| Formula | Symmetry | Case | Functional | Remark | Result |
|---|---|---|---|---|---|
| Ru adatom on the Al/Ru-terminated (103) surface of Os<sub>2</sub>Al<sub>3</sub>-type Ru<sub>2</sub>Al<sub>3</sub> | - | without reconstruction, thermodynamically most stable termination | RPBE | not checked against measurements; uses lower magnetic states in which it wasn't relaxed | effective formation energy with chemical potentials set by the stoichiometric bulk crystal at 300 °C 0.75 eV |
| wurtzite AlN | P63mc | Ta on Al's site | DD-RSH-CAM | - | zero-phonon line energy E<sub>ZPL</sub> for capture of a hole by the defect with charge +1 3.89 eV; reorganisation energy λ for hole capture by a centre of charge +1 0.86 eV; mean energy of the phonons coupled to hole capture by a centre of charge +1 87 meV; lower-bound estimate of the Huang–Rhys parameter S for hole trapping in charge state +1 9.8; ΔE<sub>b</sub> (classical, nonradiative hole capture, q = +1) 2.68 eV; photoluminescence peak energy for radiative recombination of a valence-band hole with the defect in charge state +1 3.03 eV |
| the aqueous conversion of [Cu(NH2OH)(H2O)3]⁺ (roughly seesaw, singlet, ligand bound by 1 amine N, protonated at O on N) to [Cu(NH2OH)(H2O)]⁺ (linear, singlet, ligand bound by 1 amine N, protonated at O on N) | - | balanced by liquid water; ligand, in any protonation state: hydroxylamine | r2SCAN-D4/SMD//B3LYP-D4 with no outer waters | not checked against measurements | Gibbs energy change under standard-state conditions at 25 °C 3.8 kJ/mol |
| amorphous Si<sub>3</sub>N<sub>4</sub>, surface groups: 4.3 NH<sub>2</sub>/nm² + 4.3 NH/nm² | - | reaction [C2H3O2]* + MoO2Br2 → Br* + [C2H3O2]MoO2Br at a full inhibitor layer of acetic acid (bound by AcOH + NH2* → C2H3O2* + NH3; 4.3 per nm²), less one molecule per cell,, surface cell area 1.16 nm², p = 10 Pa | transition-state theory on rev-vdW-DF2//r2SCAN+rVV10 | not checked against measurements; from a constrained structure, not a true saddle; its edge-sharing tetrahedra may be unusually reactive; one patch of a glass that a learned potential made; the slab has a lower form; with estimated vibrations | log10 of the site-normalized net reaction rate in s⁻¹ at 250 °C, with competing channels neglected -9.6; log10 of the site-normalized net reaction rate in s⁻¹ at 400 °C, with competing channels neglected -7.6; log10 of the site-normalized net reaction rate in s⁻¹ at 550 °C, with competing channels neglected -6.4 |
| 4H-SiC(0001) slab with one H adsorbed on every first-layer Si atom | - | band of the antisymmetric Mo-O stretch of O bonded to Mo (one mode per cell) at the reacting site after the step Si-H* + MoO2Cl2 → Si-MoO2Cl* + HCl, cell area 1.0 nm² | r2SCAN+rVV10 | the product may have lower forms | average length of the stretching bonds 1.680 angstrom; Cartesian interatomic force constant along the bond 50.2 eV/Å² |
| hexagonal Au1 Ge1 Sc1 | P6<sub>3</sub>mc | r2SCAN-optimized geometry | LAK | - | areal ballistic conductance for transport normal to the (0001) plane 0.0468 ×10¹⁵ S/m²; areal ballistic conductance for transport normal to the (10-10) plane 0.0511 ×10¹⁵ S/m²; areal ballistic conductance for transport normal to the (11-20) plane 0.0505 ×10¹⁵ S/m²; areal ballistic conductance for transport normal to the (10-11) plane 0.0511 ×10¹⁵ S/m² |
| BH<sub>2</sub>OC(CH<sub>3</sub>)(CHC(CH<sub>3</sub>)(O))/Ru(0001) | - | - | optB88-vdW//rev-vdW-DF2 | the same calculation in rev-vdW-DF2 missed its lab check on binding energies | adsorption Gibbs free energy ΔG<sub>ads</sub>(T, p) at T = 200 °C and p = 10 Pa, harmonic approximation -1.11 eV; adsorption Gibbs free energy ΔG<sub>ads</sub>(T, p) at T = 300 °C and p = 10 Pa, harmonic approximation -0.79 eV; adsorption Gibbs free energy ΔG<sub>ads</sub>(T, p) at T = 400 °C and p = 10 Pa, harmonic approximation -0.48 eV |
| aqueous half-reaction [Co(NH3)4(H2O)2]³⁺ + e⁻ ⇌ [Co(NH3)4(H2O)2]²⁺ | - | - | PBE0-D3(BJ)/SMD//B3LYP-D4 with no outer waters and a literature proton hydration energy | the same calculation in ωB97M-V/SMD missed its lab check; the method's mean absolute error on like measurements is 0.38 V | standard-state reduction potential referenced to SHE 1.27 V |
| substitutional N on the O site in amorphous Ga-Zn-O (Ga:Zn = 1:2) | - | original O-site coordination: 1 Ga + 3 Zn at 1.85, 1.97, 2.02 and 2.12 Å, respectively | DD-PBE0 | a learned potential made the glass; not checked against measurements, and a related check on crystals missed; a single hole may be bound too weakly; one site in one model | effective correlation energy U 1.01 eV |
| Hf<sub>2</sub>Si<sub>2</sub>O<sub>5</sub>N<sub>2</sub> (amorphous) | - | reaction Si-N + H2O → Si-OH + H-N of one molecule with one Si-N bond, at one Si–N bond (1.69 Å) chosen for its low-lying transition state, where the attacked Si has 3 O and 1 N neighbors and the leaving N has 1 Si and 3 Hf, at 95°, 97° and 138° to the bond | r2SCAN+rVV10 | not checked against measurements; a learned potential made the glass; other bonds change too; the search is unsure in glasses with a metal | ΔE(free molecule + empty glass → pre-reaction complex) -0.78 eV |
| reaction Rh(C<sub>2</sub>H<sub>5</sub>)(PF<sub>3</sub>)<sub>2</sub>* + H* → Rh(PF<sub>3</sub>)<sub>2</sub>* + C<sub>2</sub>H<sub>6</sub>* on the Al/Rh-terminated RhAl(110) surface | - | - | r2SCAN+rVV10//rev-vdW-DF2 | the same calculation in rev-vdW-DF2 missed its lab check | ΔE‡ from the separately adsorbed reactants 0.46 eV |
| gas-phase reaction WF6 + Si(O)(OSiH3)2 → W(OSiF(OSiH3)2)F5 | - | second reactant: a molecular model of a silanone, which is an Si=O; surface modeled: silica | ωB97X-D3(BJ) | - | Hirshfeld charge on W in the product 0.98 e; Hirshfeld atomic charge of the silicon at the reaction centre in the product 0.65 e |
| clean (100) surface of TiN | - | reaction RuCp2 → C10H9Ru* + H* (by C-H scission, with the H going to the surface's N; RuCp2 = bis(cyclopentadienyl)ruthenium) at a full inhibitor layer of 3-hexyne (bound by hexyne → C6H9* + ½ H2; 2.8 per nm²), 1.78 nm² supercell | rev-vdW-DF2//r2SCAN+rVV10 | not checked against measurements; a spectator ligand has slipped on or left its metal; an unconfirmed saddle; its electronic state is in doubt | activation energy from the adsorbed state 3.33 eV |
| one hydrogen atom introduced into the amorphous Ta<sub>4</sub>N<sub>5</sub> structure | - | in one cell, at the highest saddle of the easiest endless path, with nearby atoms N 1.25, N 1.36, Ta 2.06, Ta 2.40, Ta 2.59 Å away, without zero-point energy | r2SCAN | not checked against measurements; for H in metallic glasses such barriers are mostly above the measured ones; a learned potential made the glass | activation energy for permeation per atom relative to H<sub>2</sub> gas 1.72 eV; activation barrier for diffusion 1.97 eV |
| polar orthorhombic ZrO<sub>2</sub> (space group Pca2_1) with 12.5% of the cations replaced by In and 12.5% by Ta | - | unstressed, disorder represented by a single Zr<sub>24</sub>In<sub>4</sub>Ta<sub>4</sub>O<sub>64</sub> quasirandom cell | HSE06 | - | average clamped static dielectric constant 25.6; κ along the long axis a (static, fixed strain) 21.0; ε<sub>22</sub>(0), electronic plus ionic, at fixed strain 28.1; ε<sub>33</sub>^S (static, polar axis c) 27.6 |
| the (10-12) twin boundary in WC-type WC | - | - | r2SCAN | - | largest cavity radius, center to nearest nucleus 2.05 angstrom |
| Ge-Ge bond cleavage by F⁻ in the germanium cluster model Ge(GeH<sub>3</sub>)(OH)<sub>2</sub>-GeH<sub>3</sub> in water | - | adduct-free direct pathway, 1 M etchant, 3 added explicit waters | LC-ωPBE-D3(BJ)/SMD//B3LYP-D4 | this method missed its lab check | Gibbs energy change ΔG for forming the prereaction complex from the separated reactants at 25 °C 32.2 kJ/mol; free energy ΔG at 25 °C of the first activated complex, in which Ge-F forms as Ge-Ge breaks, taking the separated reactants as zero 130.2 kJ/mol; ΔG of the intermediate vs. separated reactants (bond broken, new group bound to the center, 25 °C) 117.6 kJ/mol; G<sub>rel</sub> of the 2nd TS (H transfer, 25 °C, reference: reactants at infinite separation) 131.3 kJ/mol; G<sub>rel</sub> of the product complex (25 °C, reference: infinitely separated reactants) 46.2 kJ/mol |
| (11-20) 4H-SiC with a nitrided SiO<sub>2</sub> dielectric | - | C atom (bonded to 4 Si at 1.88 to 1.89 Å; 6.8 Å into the 4H-SiC from the interface) in a stack | HSE06 ΔSCF | atoms' shifts narrowly missed their lab check; one small model of the interface | C 1s CLS vs. mean BE inside 4H-SiC -0.01 eV |
| wurtzite GaN with Sc on 50% of the cation sites | - | (0001) film at +1% biaxial strain, one quasi-random Ga24Sc24N48 cell | r2SCAN+rVV10 | - | V/N<sub>cation</sub> 25.30 Å3; unit-cell c/a ratio 1.465; mean wurtzite u value 0.4086; mean biaxial stress (tension positive) 1.7 GPa |
| rutile TiO2 with 2 Ga for Ti and 1 O vacancy in 8 formula units | - | lowest arrangement found, (101) film clamped to the lattice of SnO2, space group P1, the ideal rutile cell's axes | LDA | the same calculation in PBEsol on the r2SCAN+rVV10 structure missed its lab check; for one orientation of the dopants | electronic dielectric constant along a 5.63; high-frequency dielectric constant along b 5.80; electronic (ion-clamped) permittivity along c 6.78 |
| SiH<sub>2</sub>F<sub>2</sub> adspecies on the Si termination of CoSi<sub>2</sub>(111) | - | - | rev-vdW-DF2 | this method missed its lab check on binding energies | adsorption Gibbs free energy ΔG<sub>ads</sub>(T, p) at T = 200 °C and p = 10 Pa, harmonic approximation 0.87 eV; adsorption Gibbs free energy ΔG<sub>ads</sub>(T, p) at T = 300 °C and p = 10 Pa, harmonic approximation 1.08 eV; adsorption Gibbs free energy ΔG<sub>ads</sub>(T, p) at T = 400 °C and p = 10 Pa, harmonic approximation 1.29 eV |
| antipolar orthorhombic (Pbca) Hf<sub>0.5</sub>Zr<sub>0.5</sub>O<sub>2</sub> co-doped with 6.25 cat.% Ga and 6.25 cat.% Ta | - | unstressed, disorder represented by a single Hf<sub>14</sub>Zr<sub>14</sub>Ga<sub>2</sub>Ta<sub>2</sub>O<sub>64</sub> quasirandom cell | r2SCAN+rVV10 | - | V/N<sub>cation</sub> 32.79 Å3 |
| conversion of adsorbed CH2CHC(O)CHCC and adsorbed oxygen into adsorbed CHCHC(O)CHCC and adsorbed OH on Rh(211) | - | - | optB88-vdW//rev-vdW-DF2 | the same calculation in rev-vdW-DF2 missed its lab check | ΔE‡ from the separately adsorbed reactants 1.31 eV |
| Ta replacing Ti at the 180° (100) DW in tetragonal-phase BaTiO<sub>3</sub> | - | a and b fixed to the SrTiO<sub>3</sub> lattice, q = +1, defect site (0.5, 0.5, 0.5) in the paraelectric reference cell, 65 Å² of wall per defect, wall kept planar as it moves | PBEsol on r2SCAN+rVV10 geometries | not checked against measurements; uncorrected for its images' field, which can attract the wall | barrier to the wall stepping through the defect in the more favorable direction 0.210 eV; energy barrier for the DW to step through the point defect, hard direction of motion 0.210 eV; highest overall energy barrier for domain-wall motion past the defect in the easier direction 0.314 eV; overall barrier to wall passage through the defect, higher-barrier direction 0.314 eV |